DFT results

formula	symmetry	system	theory	remark	result
BiSbSeTe₂	C2/m	nanosheet, 2-layer slab	PBE+D3(BJ)	-	ionization potential 4.9 eV
V3B2	P4/mbm	Ti substituting for V (6-fold site), 1 in 18	DFT (PBEsol)	-	substitution energy 0.3 eV
MgZnO₂ (magnesium zinc oxide)	P6̄m2	(112̄0) surface, t_film = 7.0 Å	DFT (PBE)	-	surface energy 1.0 J/m2
L11 CuNi	R3̄m	(112̄0) surface, t_film = 7.4 Å	RPBE	-	work function 3.9 eV
C54 Ge₂Ti	-	(001) surface, t_film = 6.6 Å	DFT (PBE)	-	work function 4.1 eV
Pt₂Pd₃ intermetallic	Immm	(001) surface, t_film = 13.9 Å	DFT (PBEsol)	-	work function 4.9 eV
GePdPtSi	Pmn2₁	(100) surface, t_film = 5.4 Å	optB88-vdW	-	density of states within about 0.2 eV of the Fermi level 0.490 states/eV per atom
CdZnTe₂ (cadmium zinc telluride)	R3m	(112̄0) surface, t_film = 8.8 Å	PBEsol+D3(BJ)	-	ionization potential 5.3 eV
HfZr₂TiN₄ (hafnium zirconium titanium nitride)	P4/mmm	point defect W_Zr, with 12.5% tungsten	DFT (PBE)	-	density of states within about 0.4 eV of the Fermi level 0.385 states/eV per atom
HfNbO₈TiZr	Pmmm	-	revPBE	doubtful	density of states within about 0.4 eV of the Fermi level 0.284 states/eV per atom; spin polarisation near the Fermi level 38.72 %
Ba3GaN3	P63/m	(0001) surface, 8.5 Å film	DFT (PBEsol)	-	calculated band gap 0.6 eV
SnGe	P63mc	neutral Sn-on-Ge antisite, 36-atom cell, Ge-rich	DFT (r2SCAN)	doubtful: it includes the strain energy of another functional's geometry	formation energy 0.1 eV